Compound  Space group  Method  Remark  net magnetization [μB per atom]
MnInCr4Se8  F-43m  r2SCAN  -  1.28
Pd15CuBeBi7  P1  r2SCAN  -  0.00
LiPt5Cu3  P-3m1  PBEsol  -  0.00
BaSrLa6Sc4Mg4Ge8H6  P4mm  r2SCAN  -  0.00
Ti3O  P6222  r2SCAN  -  0.00
Ge5As2Te8  P-3m1  r2SCAN+D4  -  0.00
GdSn2TaV8O28  Pc  r2SCAN  the magnetic order is undecided  0.17
NbNi8  I4/mmm  r2SCAN  -  0.28
TaW3C4  P-6m2  r2SCAN  -  0.00
K6Au2PbO2  Fd-3m  r2SCAN+rVV10  -  0.00
CaHf4N6  P2/m  r2SCAN  -  0.00
Li3BiZn2O6  C2/m  r2SCAN  -  0.00
CuBe2AlS4  I-4  r2SCAN  -  0.00
perovskite CdVO3  Pnma  r2SCAN  the magnetic order is undecided  0.20
TlIn7P8  R3m  r2SCAN+rVV10  -  0.00
Hf(CN2)2  R-3  r2SCAN  -  0.00
Cs5Na4Te4  I4/mmm  r2SCAN+rVV10  -  0.06
TaN  P63/mmc  PBEsol  -  0.00
CaYNiGa3  I-4m2  PBEsol  -  0.00
CsLi2Zn10Al3  P-62m  r2SCAN+rVV10  -  0.00
Mg3Ga10Ge3P16  P-43n  r2SCAN  -  0.00
Ti4Cd3ZnB7  Cmcm  r2SCAN  -  0.00
SnTa2O6  C2/c  r2SCANh  -  0.00
SnNb2AsO7F  Pc  r2SCAN+rVV10  -  0.00
Bi16Se3  R-3m  r2SCAN+D4  -  0.00
Cs2Rb2Ge2Ta2Si2O15  C2  r2SCAN  -  0.00
CoPtP  Pnma  r2SCAN  -  0.00
W3C2O2  R-3m  r2SCAN  -  0.00
YCu2Al5  Immm  r2SCAN  -  0.00
Hf2TaV3O14  R-3  r2SCAN+U  -  0.00
Ag2Nb3O7F3  P21  r2SCAN  -  0.00
Pb2PdSn3O12  Cmmm  r2SCAN+rVV10  -  0.00